DFT results

At the transition-state theory on optB88-vdW//r2SCAN+rVV10 (no better than guessing on published processes) level, the initial uptake of dicarbonyl(cyclopentadienyl)cobalt with no inhibitor on bare Mo(110) versus amorphous SiO2 with 4.1 OH per nm² (precursor at 10 Pa) (remark: r2SCAN+rVV10 missed its lab check on sticking probabilities; first steps on ideal surfaces, not a film's selectivity; one patch of a glass that a learned potential made; the slab has a lower form; this approach missed its lab check on selectivity; uptake on Mo(110) may be too high; uptake on SiO2 may be too low) shows a log10 of the Mo(110)/SiO2 uptake rate ratio at 150 °C of 14.1, a log10 of the Mo(110)/SiO2 uptake rate ratio at 250 °C of 12.3 and a log10 of the Mo(110)/SiO2 uptake rate ratio at 350 °C of 11.0.